First-principles data

## ordered Si₂.₅Ge₀.₅N₄ in No. 6
GGA-PBEsol results
energy of mixing from Si3N4 and Ge3N4 in the P63/m structure: 9.619 meV/atom

## Si₂GeN₄ in No. 11
GGA-PBEsol results
energy of mixing from Si3N4 and Ge3N4 in the P63/m structure: 6.820 meV/atom

## SiGe₂N₄ in No. 11
GGA-PBEsol results
energy of mixing from Si3N4 and Ge3N4 in the P63/m structure: 7.439 meV/atom

## Si3Ge3N8 in Pm
DFT-LDA results
energy of mixing from Si3N4 and Ge3N4 in the P63/m structure: 13.23 meV/atom